DFT results

At the rev-vdW-DF2 level, Si_ad on the Al/Rh-terminated (110) facet of RhAl (remark: this method missed its lab check) shows a reaction energy of formation from gaseous SiH₄ and gaseous H₂ of -0.46 eV. At the scalar-relativistic PBE0 level, a two-atom system of uncharged Ne and Bi in free space (lowest-energy electronic solution found, head-on encounter, energy as ECM) (remark: not checked against measurements) shows a minimum approach distance at an energy of 300 eV of 0.776 Å, a minimum approach distance at an energy of 1000 eV of 0.543 Å and a minimum approach distance at an energy of 3000 eV of 0.3708 Å. At the r²SCAN+rVV10 level, the reaction Hf(NEtMe)4 → Hf(NEtMe)3* + NEtMe* (Hf(NEtMe)4 = tetrakis(ethylmethylamido)hafnium) at a full inhibitor layer of bis(dimethylamino)dimethylsilane (bound by SiMe2(NMe2)2 → SiC4H12N* + C2H6N*; 1.3 per nm²) on bare tungsten(110) (lateral cell area: 1.48 nm²) (remark: an unconfirmed saddle; the inhibitors move aside, over an unknown barrier) shows a net Bader charge of the reacting Hf atom at the TS of 2.41 e and a net Bader charge of the reacting N atom at the TS of -1.19 e. According to r²SCAN+rVV10, the etch step (*O)SiCl3 + HCl(g) + H2O(g) → *OH + H2O(g) + SiCl4(g) (HCl breaking the last Si-O back bond, with H2O as the proton's relay; once the site has reacted with 2 HCl) on amorphous SiO₂ with a surface OH concentration of 4.1 × 10¹⁴ cm⁻² (reacting Si: initial d(Si-O) = 1.61 Å, d(Si-Cl) = 2.01, 2.03, 2.04 Å, 1.61 Å bond broken, 1.45 nm² supercell) (remark: one patch of a glass that a learned potential made; one site of one small amorphous model; the surface is metastable, as it has a lower form) has a slab HOMO energy vs. vacuum before the reaction step of -8.06 eV, a vacuum-referenced lowest unoccupied eigenvalue of the slab prior to the step of -1.65 eV, a highest occupied eigenvalue of the reacted slab, referenced to the vacuum level, with no gas-phase products present of -7.99 eV and a slab LUMO energy vs. vacuum after reaction, with any gas-phase product removed of -1.54 eV. At the ωB97X-D3(BJ) level, the activated complex through which InCl₃ and Al(C₂H₅)₃ exchange ligands in the gas phase to form In(C₂H₅)Cl₂ and Al(C₂H₅)₂Cl (singlet PES) shows a d(In–Cl) of the breaking bond of 2.68 Å, an order of the breaking indium-chlorine bond from Mayer analysis of 0.31, a d(Al–C) of the breaking bond of 3.26 Å, an order of the breaking aluminum-carbon bond from Mayer analysis of 0.04, a length of the forming In–C bond of 2.15 Å and a Mayer bond order of the forming In-C bond of 0.97. At the DFT-r2SCAN level, Ge-site-doped SiGe (F-43m) with 8.7×10²⁰ Sb atoms per cm³ (3.7% of that sublattice) (ordered alloy phase, neutral dopant superlattice, r2SCAN cell parameters of the undoped host, -43m symmetry at the dopant) (remark: not checked against measurements) shows a mean Sb nearest-neighbour bond length of 2.563 Å, a shift of Sb away from its nominal lattice site of 0.00 Å and an avg. NN bond length of the replaced host atom (undoped) of 2.402 Å. According to DFT-r2SCAN, solute Li atoms in MoSi₂ in I4/mmm (rich limits from the elemental reference phases or the onset of spontaneous vacancy formation, neglecting secondary compound phases) (remark: this method missed its lab check; may not be converged with the cell's size; this route is in doubt) has a Q (V_Si mechanism, equilibrium, Mo-rich, from the most stable site) of 2.82 eV and an activation energy for Si-vacancy-mediated diffusion at equilibrium under Si-rich conditions, referenced to the most stable site of 3.52 eV. At the ωB97M-V//ωB97X-D3(BJ) level, electron ionization of gaseous Mn(CO)₄ with neutral loss of Mn(CO)₃ to leave CO⁺ and 2 free electrons (remark: not checked against measurements; the double hybrid and the other functionals disagree; a ground state's spin is unsure) shows a thermochemical threshold at 0 K of 15.25 eV. At the DFT-r2SCAN level, Fe on Mg's site in MgO in Fm-3m shows a r_min(Fe–O), charge state q = +3 of 1.90 Å, a Fe off-site displacement, q = +3 of 0.00 Å, a r_min(Fe–O), charge state q = 0 of 2.11 Å, a Fe off-site displacement, q = 0 of 0.00 Å, a r_min(Fe–O), charge state q = -1 of 2.20 Å and a Fe off-site displacement, q = -1 of 0.00 Å. At the scalar-relativistic CCSD(T) level, a two-atom system of uncharged N and Ne in free space (lowest state found, referenced to the free atoms) (remark: not checked against measurements) shows a V(r = 0.07 Å) of 9171.3 eV, a V(r = 0.1 Å) of 5468.1 eV, a V(r = 0.125 Å) of 3836.9 eV, a V(r = 0.15 Å) of 2817.8 eV, a V(r = 0.2 Å) of 1683.9 eV and a V(r = 0.25 Å) of 1114.0 eV. According to ωB97X-V, the transition state of the gas-phase reaction MoCl5 + cyclo[CH2SiH2CH2SiH2] → Mo(CH2SiH2CH2SiH2Cl)Cl4 (doublet path; second reactant: a molecular model of a carbosilane ring of two Si; surface modeled: a low-k organosilicate) has a length of the forming Si–Cl bond of 2.53 Å and a Mayer bond order of the forming Si-Cl bond of 0.42. At the optB88-vdW//rev-vdW-DF2 level, scission of surface-bound CHCCHCHC into surface-bound CCHCHC and CH on Ru(10-11) (remark: not checked against measurements) shows a ΔE of reaction with adsorbates at infinite separation of -0.90 eV.